Simulation summary

r²SCAN predicts that a (11-21) grain boundary in Ru with interstitial C at site 2 has an average segregation energy per defect of -0.63 eV, a grain boundary excess energy of 0.54 J/m^2, a GB expansion eGB of 0.353 Å and a RA of 0.657 fΩ m². r2SCAN (VASP, on a learned potential's structure, cutoff ev: 450, mesh ang: 32, semicore: True) predicts that the C-doped Mo Σ13(510) GB (interstitial site 1) has an average segregation energy per defect of -2.34 eV and a grain boundary excess energy of 0.48 J/m^2.